Simulation summary

Within r²SCAN+rVV10, rhombohedral Sc4SiS2 (R-3m, #166) is found to have a ΔEf of -1.38 eV atom⁻¹.